formula; case; functional; remark; result
isolated slab with 10 metal-atom layers built from bulk P42/nmc Hf0.5Zr0.5O2 in the (101) orientation; indexed on a 3.6 × 3.6 × 5.2 Å cell, Hf and Zr in alternate planes, bare; r2SCAN+rVV10; not checked against measurements; "mean QTAIM charge of the cations in cation plane 1 from the surface (top and bottom averaged) 2.67 e; mean QTAIM charge of the cations in cation plane 2 from the surface (top and bottom averaged) 2.69 e; mean QTAIM charge of the cations in cation plane 3 from the surface (top and bottom averaged) 2.68 e; mean QTAIM charge of the cations in cation plane 4 from the surface (top and bottom averaged) 2.68 e; mean QTAIM charge of the cations in cation plane 5 from the surface (top and bottom averaged) 2.68 e"
a free-standing (110) film of 6 cation layers cut from tetragonal (P42/nmc) HfO2; indexed on a 3.6 × 3.6 × 5.2 Å cell, with 4 H2O taken up on each face per 26 Å² cell; r2SCAN+rVV10; not checked against measurements; "mean QTAIM charge of the cations in cation plane 1 from the surface (top and bottom averaged) 2.70 e; mean QTAIM charge of the cations in cation plane 2 from the surface (top and bottom averaged) 2.66 e; mean QTAIM charge of the cations in cation plane 3 from the surface (top and bottom averaged) 2.67 e"